crystal & space group & method & result \\
\hline
MnNpS$_{4}$Tl & P2$_{1}$/m, No. 11 & r²SCAN & 6s-projected electron count per Tl site in the occupied bands 1.9; DOS-weighted average of E − E$_{F}$ over occupied Tl 6s states -4.50 eV; 6p-projected electron count per Tl site in the occupied bands 0.8; 3d-projected electron count per Mn site in the occupied bands 5.3; DOS-weighted average of E − E$_{F}$ over occupied Mn 3d states -3.15 eV; 6d-projected electron count per Np site in the occupied bands 2.2 \\
Na2SrAg2Sb2 & R-3m & r²SCAN+rVV10 & 4d-projected electron count per Ag site in the occupied bands 9.9; Ag 4d-band center vs. VBM (occupied states) -5.18 eV; 5s-projected electron count per Sb site in the occupied bands 1.7; Sb 5s-band center vs. VBM (occupied states) -9.68 eV; 5p-projected electron count per Sb site in the occupied bands 4.6; Sb 5p-band center vs. VBM (occupied states) -2.52 eV \\
Cs$_{9}$O$_{3}$Tl$_{4}$ & I23, No. 197 & r²SCAN & 2p-projected electron count per O site in the occupied bands 5.4; DOS-weighted average of E − E$_{F}$ over occupied O 2p states -1.27 eV \\
In$_{2}$MnO$_{8}$Te & Cmmm, No. 65 & r²SCAN+U & 3d-projected electron count per Mn site in the occupied bands 4.7; Mn 3d-band center vs. VBM (occupied states) -4.02 eV; 5s-projected electron count per In site in the occupied bands 0.5; In 5s-band center vs. VBM (occupied states) -5.24 eV; 5p-projected electron count per In site in the occupied bands 0.7; In 5p-band center vs. VBM (occupied states) -3.71 eV \\
MoO$_{6}$Sb$_{2}$ & P$\bar{1}$, No. 2 & r²SCAN & 4d-projected electron count per Mo site in the occupied bands 3.4; Mo 4d-band center vs. VBM (occupied states) -4.96 eV; 5s-projected electron count per Sb site in the occupied bands 1.6; Sb 5s-band center vs. VBM (occupied states) -5.84 eV; 5p-projected electron count per Sb site in the occupied bands 1.5; Sb 5p-band center vs. VBM (occupied states) -3.53 eV \\
MoRhIr2 & Amm2 & r²SCAN & 4d-projected electron count per Mo site in the occupied bands 5.1; DOS-weighted average of E − E$_{F}$ over occupied Mo 4d states -3.64 eV; 4d-projected electron count per Rh site in the occupied bands 8.2; DOS-weighted average of E − E$_{F}$ over occupied Rh 4d states -3.57 eV; 5d-projected electron count per Ir site in the occupied bands 7.8; DOS-weighted average of E − E$_{F}$ over occupied Ir 5d states -4.01 eV \\
KPZn & P6$_{3}$/mmc, No. 194 & r²SCAN & 3p-projected electron count per K site in the occupied bands 6.0; K 3p-band center vs. VBM (occupied states) -14.55 eV; 3d-projected electron count per Zn site in the occupied bands 10; Zn 3d-band center vs. VBM (occupied states) -7.10 eV; 3p-projected electron count per P site in the occupied bands 4.8; P 3p-band center vs. VBM (occupied states) -2.14 eV \\
Pd$_{9}$SnTi$_{2}$ & P4/mmm, No. 123 & r²SCAN & 3d-projected electron count per Ti site in the occupied bands 2.6; DOS-weighted average of E − E$_{F}$ over occupied Ti 3d states -2.82 eV; 4d-projected electron count per Pd site in the occupied bands 9.3; DOS-weighted average of E − E$_{F}$ over occupied Pd 4d states -3.36 eV; 5s-projected electron count per Sn site in the occupied bands 1.4; DOS-weighted average of E − E$_{F}$ over occupied Sn 5s states -7.90 eV \\
Ni3PdN & Cmmm & r²SCAN & 3d-projected electron count per Ni site in the occupied bands 8.7; DOS-weighted average of E − E$_{F}$ over occupied Ni 3d states -1.90 eV; 4d-projected electron count per Pd site in the occupied bands 9.4; DOS-weighted average of E − E$_{F}$ over occupied Pd 4d states -2.74 eV; 2p-projected electron count per N site in the occupied bands 4.3; DOS-weighted average of E − E$_{F}$ over occupied N 2p states -6.81 eV \\
Ge$_{4}$IrLa$_{2}$Pd & Amm2, No. 38 & r²SCAN & 4d-projected electron count per Pd site in the occupied bands 9.2; DOS-weighted average of E − E$_{F}$ over occupied Pd 4d states -3.86 eV; 4s-projected electron count per Ge site in the occupied bands 1.4; DOS-weighted average of E − E$_{F}$ over occupied Ge 4s states -8.82 eV; 4p-projected electron count per Ge site in the occupied bands 2.7; DOS-weighted average of E − E$_{F}$ over occupied Ge 4p states -3.11 eV \\
Cu$_{4}$Zn$_{4}$Zr & I4/mmm, No. 139 & r²SCAN & 4d-projected electron count per Zr site in the occupied bands 3.6; DOS-weighted average of E − E$_{F}$ over occupied Zr 4d states -2.21 eV; 3d-projected electron count per Cu site in the occupied bands 9.7; DOS-weighted average of E − E$_{F}$ over occupied Cu 3d states -3.24 eV; 3d-projected electron count per Zn site in the occupied bands 10; DOS-weighted average of E − E$_{F}$ over occupied Zn 3d states -7.60 eV \\
ordered In$_{0.5}$Al$_{0.5}$F$_{3}$ & R$\bar{3}$, No. 148 & r²SCAN & 2p-projected electron count per F site in the occupied bands 5.7; F 2p-band center vs. VBM (occupied states) -1.42 eV \\
weberite-type O$_{7}$TaY$_{3}$ & C222$_{1}$, No. 20 & r²SCAN & 4d-projected electron count per Y site in the occupied bands 1.1; Y 4d-band center vs. VBM (occupied states) -2.45 eV; 5d-projected electron count per Ta site in the occupied bands 2.3; Ta 5d-band center vs. VBM (occupied states) -4.00 eV; 2p-projected electron count per O site in the occupied bands 4.9; O 2p-band center vs. VBM (occupied states) -2.09 eV \\
Au$_{3}$In$_{5}$Yb$_{2}$ & Cmc2$_{1}$, No. 36 & r²SCAN & 5d-projected electron count per Yb site in the occupied bands 1.9; DOS-weighted average of E − E$_{F}$ over occupied Yb 5d states -3.51 eV; 4f-projected electron count per Yb site in the occupied bands 13.8; DOS-weighted average of E − E$_{F}$ over occupied Yb 4f states -0.30 eV; 5d-projected electron count per Au site in the occupied bands 9.5; DOS-weighted average of E − E$_{F}$ over occupied Au 5d states -5.17 eV \\
AgCl$_{6}$TlZn$_{2}$ & C2/c, No. 15 & r²SCAN+rVV10 & 6s-projected electron count per Tl site in the occupied bands 2.0; Tl 6s-band center vs. VBM (occupied states) -3.09 eV; 6p-projected electron count per Tl site in the occupied bands 0.8; 4d-projected electron count per Ag site in the occupied bands 9.9; Ag 4d-band center vs. VBM (occupied states) -1.70 eV; 3d-projected electron count per Zn site in the occupied bands 10 \\
TaW$_{7}$ & P4/mmm, No. 123 & r²SCAN & 5d-projected electron count per Ta site in the occupied bands 4.0; DOS-weighted average of E − E$_{F}$ over occupied Ta 5d states -2.77 eV; 5d-projected electron count per W site in the occupied bands 4.9; DOS-weighted average of E − E$_{F}$ over occupied W 5d states -2.98 eV \\